{"formula": "AgAuBr2Cl2", "sg": "#2", "case": "-4.5% biaxial (001) strain at constant perpendicular cell length", "xc": "PET-MAD-S 1.6+D3(BJ) (machine-learned potential)", "min. optical phonon freq. at Γ (imag. as negative) [cm-1]": 30.12}